Calculated properties

At the RPBE level, a single Zn adatom at a B step (with a triangular microfacet) of Au(111) shows an adsorption energy difference between the foot of the step and the terrace (step minus terrace, negative if the step is favored) of -0.319 eV.